Q: What does DFT (PBEsol) give for a (1 0 0) slab of CeOPRu (#129) (7.9 Å thick) (remark: doubtful)?
A: The density of states within about 0.2 eV of the Fermi level is 1.340 states/eV per atom.

Q: What does DFT (PBEsol) give for a (11-20) slab of intermetallic ReRu (#166) (5.4 Å thick)?
A: The work function is 4.64 eV.

Q: What does DFT-LDA give for a neutral V_Ca center in calcium platinum oxide (Ca2Pt3O8) (#166) (supercell of 26 atoms) (remark: doubtful: the moment doesn't fit the electron count, so bands are partly filled on this k-mesh)?
A: The net spin moment of the cell is 1.112 μB and the largest spin moment on one atom is 0.133 μB.

Task: estimate the DFT (PBEsol) result for the (010) surface of IrPtSi2 (P21/m) (3.5 Å film).
Answer: mean distance to the nearest neighbour 2.350 Å, distance between the film's outermost nuclei 2.427 Å and shortest distance between two atoms 2.340 Å

Q: What does DFT (PBEsol) give for intermetallic Nb6AlAu (#200) (remark: doubtful)?
A: The density of states within about 0.4 eV of the Fermi level is 1.284 states/eV per atom.

Q: What does DFT (PBEsol) give for ordered Ti0.4Zr0.6N (#71)?
A: The energy of formation is -1.91 eV/atom.

Task: estimate the DFT (PBE) result for the (010) surface of Hf5NbC6 (C2/m) (14.7 Å film).
Answer: mean distance to the nearest neighbour 2.236 Å, distance between the film's outermost nuclei 12.87 Å and shortest distance between two atoms 2.138 Å

Task: estimate the r²SCAN+D3(BJ) result for Bi2Sb2STe5 (Pm).
Answer: mean electron mass 0.22 m_e

Q: What does DFT (PBE) give for a neutral V_Ga center in gallium(III) antimonide (32-site supercell, μ_Ga at the Ga-rich limit)?
A: The defect formation energy is 2.19 eV.

Q: What does vdW-DF-C09 give for a neutral V_Zr center in ordered Zr0.5Ti0.5S2 (#164) (supercell size: 24 atoms, reference: pure elements) (remark: doubtful: it includes the strain energy of another functional's geometry)?
A: The defect formation energy is 8.72 eV.

Task: estimate the r2SCAN meta-GGA result for a (0 1 0) slab of intermetallic MnFe2Co2 (#44) (6.9 Å thick).
Answer: net moment 2.54 μB/atom

Task: estimate the DFT (PBEsol) result for LaYAg2W4O16 (C2).
Answer: volume 13.0 Å³/atom